Calculated properties

compound; space group; case; method; remark; result
rutile tin dioxide; P4_2/mnm, No. 136; Zn–H defect pair (Zn(Sn)–H(i)), most stable geometry for each charge state; r2SCAN meta-GGA; not checked against measurements; "lowest principal value of the elastic dipole tensor for q = -1, EF = E_VBM (positive = expansive) 0.2 eV; intermediate principal value of the force dipole tensor (elastic dipole, positive for dilation of the crystal) in the -1 charge state, EF at the valence band top 3.4 eV; P_max(q = -1, EF = E_VBM), largest eigenvalue of the elastic dipole tensor (positive = expansion) 5.9 eV"
wurtzite GaN; P63mc; Ge on Ga's site next to interstitial N, in its lowest form at each charge; r2SCAN meta-GGA; not checked against measurements; "minimum principal component of the elastic dipole tensor for q = 0 (positive = expansive) 9.0 eV; second-largest principal component of the elastic dipole tensor for charge state 0 (positive if the defect expands the lattice) 10.8 eV; highest principal component of the elastic dipole tensor, P_max (charge state 0, positive for expansion of the host) 21.5 eV"